Simulation summary

GGA-PBE run on tetragonal Hf3TiO8 (hafnium titanium oxide) (I-42m, #121), lattice fixed to that of Hf3ZrO8 finished: lowest ω_opt(Γ) (< 0 if imaginary) = 41.48 cm-1
DFT-LDA run on SnS2, sheet, +4.5% biaxial strain in its plane finished: lowest ω_opt(Γ) (< 0 if imaginary) = 189.9 cm-1
PET-OMat-S (machine-learned potential) run on cubic V2C (vanadium carbide) (Fd-3m, #227) finished: lowest ω_opt(Γ) (< 0 if imaginary) = 187.1 cm-1
PET-OMat-S (machine-learned potential) run on tetragonal ErNbO4 (erbium niobium oxide) (I-4m2, #119) finished: lowest ω_opt(Γ) (< 0 if imaginary) = -157.2 cm-1
PET-OMat-S (machine-learned potential) run on tetragonal ScAlN2 (scandium aluminum nitride) (P4/mmm, #123) finished: lowest ω_opt(Γ) (< 0 if imaginary) = 148.6 cm-1
PBE+D3(BJ) run on NbW2MoS8 (Pmm2) finished: lowest ω_opt(Γ) (< 0 if imaginary) = 29.85 cm-1
PET-OMat-S (machine-learned potential) run on rhombohedral Fe5Ni3Pt2 intermetallic (R-3m, #166) finished: lowest ω_opt(Γ) (< 0 if imaginary) = -87.54 cm-1
DFT-LDA run on tetragonal C2 Ge1 Si3 (I-4m2, #119) finished: lowest ω_opt(Γ) (< 0 if imaginary) = 158.6 cm-1
PET-OMat-S (machine-learned potential) run on rhombohedral Co3 Ge1 Ir1 Si3 (R3, #146) finished: lowest ω_opt(Γ) (< 0 if imaginary) = 106.5 cm-1
r²SCAN run on InGaSe2 (indium gallium selenide), free-standing 2D crystal finished: lowest ω_opt(Γ) (< 0 if imaginary) = 47.68 cm-1
rev-vdW-DF2 run on rhombohedral CdSnN2 (cadmium tin nitride) (R3m, #160) finished: lowest ω_opt(Γ) (< 0 if imaginary) = 66.72 cm-1
GGA-PBE run on tetragonal LaIrGe3 (lanthanum iridium germanide) (I4mm, #107), at a pressure of 6 GPa finished: lowest ω_opt(Γ) (< 0 if imaginary) = 95.38 cm-1